Simulation summary

According to r2SCAN+rVV10, Mo(CO)6 adsorbed on (110)-oriented silicon terminated with one hydrogen per topmost surface atom (1.25 nm² periodic slab model) (remark: not checked against measurements) has a molecular adsorption energy (negative if bound) of -0.33 eV.
According to transition-state theory on optB88-vdW//r2SCAN+rVV10, the reaction [C4H3S]* + Ru(tmm)(CO)3 → [C4H3S]Ru(tmm)(CO)2* + CO (Ru(tmm)(CO)3 = tricarbonyl(trimethylenemethane)ruthenium) at a full inhibitor layer of thiophene (bound by thiophene → C4H3S* + ½ H2; 4.7 per nm²) on Cu(111) (clean surface) (1.48 nm² supercell, gas pressure 10 Pa) (remark: not checked against measurements; a higher saddle may lie on the way; from a constrained structure, not a true saddle; other bonds change too; the constraint may raise the top; with estimated vibrations) has a Arrhenius activation energy of the reaction from the adsorbed state (250 °C) of 2.24 eV, a log10 of the rate constant of the reaction from the adsorbed state in s⁻¹ (250 °C) of -9.0 and a log10 of the reaction probability per collision (250 °C) of -21.7.
According to transition-state theory on r2SCAN+rVV10, the reaction C4H10O3P* + H2 → BuPO3H2 + H* at a full inhibitor layer of butylphosphonic acid (bound by BuPO3H2 → PC4H10O3* + H*; 3.8 per nm²) on bare C54-TiSi2(001) (1.57 nm² cell, gas at 10 Pa) (remark: this method missed its lab check on layers' densities and losses; a higher saddle may lie on the way; may be too slow, as its settled product isn't used; the loss may only thin the layer; the slab has a lower form) has a log10 of the net rate per site in s⁻¹, ignoring competing reactions (150 °C) of -34.5, a log10 of the net rate per site in s⁻¹, ignoring competing reactions (250 °C) of -25.9, a log10 of the net rate per site in s⁻¹, ignoring competing reactions (350 °C) of -20.0 and a log10 of the net rate per site in s⁻¹, ignoring competing reactions (450 °C) of -15.8.
At the HSE06-D3(BJ)//r2SCAN+rVV10 level, MoF6 adsorbed on hydroxylated h-La2O3(0001) with 10.0 OH nm⁻² (1.20 nm² periodic slab model) (remark: not checked against measurements; includes a surface proton's move; the slab has a lower form; the surface has many forms, and lower ones may exist) shows a molecular adsorption energy (negative if bound) of -3.62 eV.
At the r2SCAN+rVV10 level, the reaction N-H* + MoO2Cl2 → N-MoO2Cl* + HCl at a full inhibitor layer of aniline (bound by aniline + NH2* → C6H6N* + NH3; 3.8 per nm²), less one molecule per cell, on aminated m-HfO2(001) with 3.8 bridging NH2/nm² and 3.8 bridging OH/nm² (1.06 nm² periodic slab model) (remark: not checked against measurements; an unconfirmed saddle; the slab has a lower form) shows a transition-state energy (relative to the separated reactants) of -0.69 eV, an activation barrier (from the adsorbed state) of 0.89 eV and a shift of the transition-state energy by the inhibitor (inhibited less uninhibited surface, each at its best site) of 0.16 eV.
According to transition-state theory on optB88-vdW//r2SCAN+rVV10, the reaction [C4H9S]* + SiH(NMe2)3 → NMe2* + [C4H9S]SiH(NMe2)2 (SiH(NMe2)3 = tris(dimethylamino)silane) at a full inhibitor layer of butanethiol (bound by BuSH → C4H9S* + ½ H2; 5.7 per nm²) on Ru(0001) (clean surface) (1.57 nm² supercell, gas pressure 10 Pa) (remark: not checked against measurements; from a constrained structure, not a true saddle; with estimated vibrations) has a log10 of the rate constant of the reaction from the adsorbed state in s⁻¹ (250 °C) of -52.7.
According to transition-state theory on optB88-vdW//r2SCAN+rVV10, (cyclopentadienyl)tris(dimethylamido)hafnium adsorbed on α-cristobalite SiO2(101) with 4.9 Si-H per nm² (1.63 nm² cell, gas at 10 Pa) (remark: not checked against measurements) has a log10 of the equilibrium fractional coverage by the intact molecule, ignoring reactions (250 °C) of -7.8.
According to rev-vdW-DF2//r2SCAN+rVV10, the reaction C2H5S* → C2H5* + S* at a full inhibitor layer of diethyl disulfide (bound by Et2S2 → 2 C2H5S*; 2.8 per nm²) on clean TiN(100) surface (1.78 nm² periodic slab model) (remark: r2SCAN+rVV10 missed its lab check on layers' densities and losses; the products may lie far above their lowest places) has a reaction energy (to the adsorbed products) of 1.51 eV.
According to transition-state theory on r2SCAN+rVV10, (cyclopentadienyl)tris(dimethylamido)hafnium adsorbed on a full inhibitor layer of octylphosphonic acid (bound by OctPO3H2 → PC8H18O3* + ½ H2; 5.4 per nm²) on W(110) (clean surface) (1.48 nm² supercell, gas pressure 10 Pa) (remark: not checked against measurements; with estimated vibrations) has a log10 of the equilibrium fractional coverage by the intact molecule, ignoring reactions (250 °C) of -9.9.
According to transition-state theory on optB88-vdW//r2SCAN+rVV10, GaCl3 adsorbed on a full inhibitor layer of (dimethylamino)trimethylsilane (bound by SiMe3(NMe2) + H* → SiC3H9* + C2H7N; 2.7 per nm²), less one molecule per cell, on amorphous Al2O3 film surface with an areal OH density of 7.2/nm² (1.11 nm² periodic slab model) (remark: not checked against measurements; one patch of a glass that a learned potential made; the slab has a lower form; with estimated vibrations) has a log10 of the rate constant of molecular desorption in s⁻¹ (150 °C) of -7.1, a log10 of the rate constant of molecular desorption in s⁻¹ (250 °C) of -2.3 and a log10 of the rate constant of molecular desorption in s⁻¹ (350 °C) of 1.0.
According to transition-state theory on HSE06-D3(BJ)//r2SCAN+rVV10, MoCl5 adsorbed on β-Si3N4(0001) (surface coverage per nm²: 6.0 Cl, 6.0 NH) (1.50 nm² supercell, gas pressure 10 Pa) (remark: not checked against measurements) has a log10 of the equilibrium fractional coverage by the intact molecule, ignoring reactions (250 °C) of -8.5.
According to r2SCAN+rVV10, the reaction Cl* + PH2(tBu) → PH(tBu)* + HCl (PH2(tBu) = (tert-butyl)phosphine) on Si0.5Ge0.5(100)-(2×1) slab with one Cl adsorbed on each atom of the surface dimers (1.22 nm² periodic slab model) (remark: this method missed its lab check on barriers; a lower, reacted state exists; one random arrangement of the alloy) has an activation barrier (from the adsorbed state) of 0.76 eV.